Simulation summary

Formula  Symmetry  System  Theory  Remark  Result
RuNiGe2  P2_1, monoclinic  (010) biaxial strain, ε = +0.5%  GGA-PBE  -  a-axis length 4.778 Å; cell parameter along the b axis 4.804 Å; c-axis length 4.835 Å; calculated density 9.127 g/cm³; ⟨d_NN⟩ 2.451 Å; smallest first-neighbour distance of ruthenium 2.465 Å
ZrTiWN3  P3m1, trigonal  -  GGA-PBEsol  -  density of states within about 0.2 eV of the Fermi energy 0.445 states/eV per atom
Ni6As2P  P-6, hexagonal  (0001) biaxial strain, ε = +2.25%  GGA-PBEsol  -  a-axis length 6.080 Å; c-axis length 3.331 Å; calculated density 8.302 g/cm³; ⟨d_NN⟩ 2.286 Å; smallest first-neighbour distance of nickel 2.224 Å; longest Ni–neighbour distance in the first coordination sphere 2.885 Å
Ge3SiO8  P2, monoclinic  -  HSE06@PBE  -  calculated band gap 3.90 eV
ScAl3B2N6  P3m1, trigonal  -  PET-OMAD-S (machine-learned potential)  doubtful: it includes the strain energy of another functional's geometry  formation enthalpy -1.08 eV per atom
CdBiS2Cl  Pnma, orthorhombic  (100) biaxial strain, ε = -1%  GGA-PBEsol  -  strain-induced change in total energy 1.077 meV per atom; direction-averaged in-plane stress σ_ip (positive for tension) -0.653 GPa
TiGeO4  Pnc2, orthorhombic  -  GGA-PBEsol  -  atomic volume 9.7 Å³ per atom
K5RbS6  Amm2, orthorhombic  (100) plane strained biaxially by -4.5%, remaining dimensions unchanged  GGA-PBE  without LO-TO splitting  ω_max(Γ) 484 1/cm
Ga5P2As3  I-4m2  -2.4% biaxial strain in the (001) plane  DFT-LDA  -  lattice strain Δd/d_0 of the (001) planes 2.177 %
Mn  Im-3m  -  revPBE  not the ground state  total magnetic moment per atom 0.89 μ_B/atom
NaLaHfSnO6  I-4, tetragonal  +0.8% strain applied along the [110] axis  MS2  -  CBM effective mass 0.61 m_e
zinc blende AlP  -  (111) biaxial strain, ε = +1.6%  GGA-PBE  -  directional harmonic mean hole mass ⟨1/m_h*⟩⁻¹ 0.346 m_e; strain-induced change in total energy 5.882 meV per atom; direction-averaged in-plane stress σ_ip (positive for tension) 2.808 GPa
MgCdHF3  Cmcm, orthorhombic  -  SevenNet-0 (machine-learned potential)  -  polycrystalline shear modulus in the Voigt-Reuss-Hill approximation 28.32 GPa; polycrystalline Young's modulus (Hill) 73.99 GPa; VRH Poisson's ratio 0.306; longitudinal wave speed c_L in a polycrystal 5.060 km s⁻¹; transverse wave speed c_T in a polycrystalline solid 2.674 km s⁻¹; Debye temperature derived from elastic moduli 372.8 K
ScInGa2O6  Cm, monoclinic  -  MACE-MPA-0 (machine-learned potential)  without LO-TO splitting  ω_max(Γ) 681 1/cm
Sr2TiMoO6  I4/m, tetragonal  -  vdW-DF2  -  atomic volume 13.2 Å³ per atom
Zr3O  R-3c, rhombohedral  +1.5% strain applied along the [0001] axis  GGA-PBE  -  calculated band gap 0.00 eV
ScInAl2O6  P-3m1, trigonal  -  MACE-MPA-0 (machine-learned potential)  -  atomic volume 10.9 Å³ per atom
Hf2SeTe3  Pm, monoclinic  -  GGA-PBEsol  doubtful  density of states within about 0.2 eV of the Fermi energy 0.226 states/eV per atom
PbMn3Cr4O12  Im-3, cubic  -  PBE+U  -  total magnetic moment per atom 1.15 μ_B/atom
Nb2CP  P63/mmc  -  GGA-PBEsol  -  density of states within about 0.2 eV of the Fermi energy 0.321 states/eV per atom
Hf2ZrTaSe8  P2/m, monoclinic  +1% uniaxial deformation along [010], cell otherwise fixed  DFT-LDA  doubtful  density of states within about 0.4 eV of the Fermi energy 0.280 states/eV per atom
GeSc2Se2Te2  I-4m2  -1% biaxial strain in the (001) plane  r²SCAN  -  lattice strain Δd/d_0 of the (001) planes 0.293 %
Ga2PSb  P3m1, trigonal  (0001) plane strained biaxially by +2%, remaining dimensions unchanged  GGA-PBE  -  ⟨d_NN⟩ 2.496 Å; smallest first-neighbour distance of phosphorus 2.408 Å; longest P–neighbour distance in the first coordination sphere 2.534 Å
PdCuSn2  Pnnm, orthorhombic  -  SevenNet-0 (machine-learned potential)  without LO-TO splitting  ω_max(Γ) 208 1/cm